DFT results

orthorhombic Zn<sub>3</sub>STe<sub>2</sub> (C222), chemically ordered, P2 by PBEsol -> energy relative to the C222 order -0.050 meV/atom
monoclinic ordered Mg<sub>0.4</sub>Cd<sub>0.2</sub>Hg<sub>0.4</sub>Te (C2) by PBEsol -> energy relative to the C222 order -0.221 meV/atom
orthorhombic ordered MnAl<sub>1.5</sub>Ga<sub>1.5</sub> (Cmm2) by HSE06 (remark: doubtful: it includes the strain energy of another functional's geometry) -> energy relative to the C222 order 8.064 meV/atom
orthorhombic ordered CaAl<sub>1.5</sub>Ga<sub>2.5</sub> (Amm2) by LDA (remark: doubtful: it includes the strain energy of another functional's geometry) -> energy relative to the C222 order 69.36 meV/atom
orthorhombic TaNb<sub>2</sub>Si<sub>6</sub> (I2<sub>1</sub>2<sub>1</sub>2<sub>1</sub>), 33% unlike-species pairs, I212121 ordering by HSE06 (remark: doubtful: it includes the strain energy of another functional's geometry) -> energy relative to the C222 order 0.129 meV/atom
triclinic In<sub>2</sub>Ga<sub>3</sub>AlAs<sub>6</sub> (P1), 43% unlike-species pairs, C2 ordering by PET-OMat-S (machine-learned potential) -> energy relative to the C222 order -0.528 meV/atom